DFT results

Within PET-OMat-S+D3(BJ) (machine-learned potential), In₄PAs₂Sb (No. 25) is found to have a volume of 29.3 Å³ per atom. SrGeCO (No. 156) was studied in GGA-PBEsol, where its volume equals 18.6 Å³ per atom. Ga₃AlAs₃Sb (No. 8) (-0.8% uniaxial deformation along [001]) was studied in GGA-PBEsol, where its volume equals 24.1 Å³ per atom. Ti₅NbC₃N₃ (No. 8) (-0.8% uniaxial deformation along [100]) was studied in r²SCAN, where its volume equals 10.0 Å³ per atom. Hg₆S₃Se₂Te (No. 156) was studied in PET-MAD-S 1.6 (machine-learned potential), where its volume equals 28.8 Å³ per atom. Within PET-OMAD-S+D3(BJ) (machine-learned potential), β-InSe (P63/mmc) is found to have a volume of 27.5 Å³ per atom. BaSrTi₂O₆ (No. 160) ((0001) biaxial strain, ε = -1%) was studied in rigid-ion Morse (force field) (remark: doubtful), where its volume equals 12.3 Å³ per atom. InAlN2 (Pmc21) was studied in PET-MAD-S 1.6 (machine-learned potential), where its volume equals 12.7 Å³ per atom.